SrMg2Al2N4 (space group Cm) by HSE06+BSE => reflectance (589 nm) 16.28 %, real refractive index (589 nm) 2.353
GaN by mBJ => reflectance (589 nm) 13.74 %, real refractive index (589 nm) 2.178, optical extinction coefficient at a wavelength of 589 nm 0.000, real refractive index (193 nm) 2.750 [lab value: refractive index = 2.33 (hexagonal, at 1240 nm, at 1 eV)]
PtAuB2 (space group F222) by MVS => reflectance (589 nm) 34.02 %, real refractive index (589 nm) 2.052, real refractive index (193 nm) 1.675, optical extinction coefficient at a wavelength of 193 nm 1.931
W2Ta5Mo (space group P4/mmm) by r²SCAN => reflectance (589 nm) 47.97 %, optical extinction coefficient at a wavelength of 589 nm 2.662, real refractive index (193 nm) 1.475, optical extinction coefficient at a wavelength of 193 nm 3.566
Cu3In (space group P63/mmc, hexagonal) by TM => reflectance (589 nm) 64.97 %, real refractive index (589 nm) 0.864, optical extinction coefficient at a wavelength of 589 nm 2.528, real refractive index (193 nm) 1.131, optical extinction coefficient at a wavelength of 193 nm 1.827
vacancy-ordered double perovskite K2OsBr6 by GGA-PBEsol => reflectance (589 nm) 9.992 %, real refractive index (589 nm) 1.859, optical extinction coefficient at a wavelength of 589 nm 0.296, real refractive index (193 nm) 1.977, optical extinction coefficient at a wavelength of 193 nm 0.756
Mg3Zn3B2N6 (space group I4mm, tetragonal) by GGA-PBEsol => reflectance (589 nm) 19.45 %, real refractive index (589 nm) 2.570, optical extinction coefficient at a wavelength of 589 nm 0.134, real refractive index (193 nm) 2.384, optical extinction coefficient at a wavelength of 193 nm 1.274
cubic BN, Cl_N center, substitution level 1/16 by GGA-PBEsol => reflectance (589 nm) 26.49 %, real refractive index (589 nm) 1.429, optical extinction coefficient at a wavelength of 589 nm 1.370, real refractive index (193 nm) 2.483, optical extinction coefficient at a wavelength of 193 nm 0.194